DFT results

Ge$_4$RuP$_4$ [P1, #1], uniaxially strained by -0.75% along [100]; HSE06; longest distance from P to its first shell of neighbours 2.389 Å; mean transverse strain 0.205 %
IrCo2AgAl4 [C2]; HISS; theoretical band gap 0.00 eV
GaInAl2N4 [C2/m, No. 12]; PET-OMat-S (machine-learned potential); volume 9.9 Å³/atom
ScSbS [P4/nmm, #129], uniaxially strained by +1.5% along [001]; TPSS; density of states within about 0.2 eV of the Fermi level 0.111 states/eV per atom
YAgCuCd [F$\bar{4}$3m, #216]; HSE06 (remark: doubtful: it includes the strain energy of another functional's geometry); formation energy -0.25 eV/atom
YbMnSb$_2$ [P4/nmm, #129], up-up-down-down antiferromagnetic order; PBEsol (remark: 4f levels left out); theoretical band gap 0.00 eV
FeC4O4 [Ibam]; HSEsol; theoretical band gap 3.14 eV
Co$_5$NiAl$_6$ [Cmmm, #65], keeping the Ru$_5$NiAl$_6$ lattice; r2SCAN; magnetic moment 0.26 μB/atom
Ni$_2$Pd$_2$Au$_3$In$_2$ [P1, #1], ordered, space group P1; HSE06; density of states within about 0.4 eV of the Fermi level 0.301 states/eV per atom
MnFe$_8$Pt [Cmmm, #65]; PBEsol; volume 11.6 Å³/atom
C$_2$H$_5$NO$_2$ [P1, #1], 4 GPa; r2SCAN+D3(BJ); enthalpy relative to the P31 structure 0.870 meV/atom
SnPbCd$_2$Br$_4$I$_4$ [P$\bar{1}$, #2], (100) plane strained biaxially by +2.25%, remaining dimensions unchanged; r2SCAN+rVV10; mean distance to the nearest neighbour 2.922 Å; shortest distance from Sn to its first shell of neighbours 3.008 Å; longest distance from Sn to its first shell of neighbours 3.203 Å
L12 PtNi$_3$ [Pm$\bar{3}$m, #221], ferromagnetic order; HSE06; density of states within about 0.4 eV of the Fermi level 0.512 states/eV per atom; spin polarisation near the Fermi level -53.00 %; largest spin moment on one atom 0.934 μB
AuPt2CoGe2 [P-6m2]; MACE-MPA-0 (machine-learned potential); lowest optical phonon at the zone centre (negative if imaginary) -90.42 cm⁻¹
MnGe$_3$Te$_4$ [R$\bar{3}$m, #166]; PBEsol+SOC; magnetic moment 0.62 μB/atom
CuAgSi4N6 [P-6m2]; Hartree-Fock; theoretical smallest direct gap 8.153 eV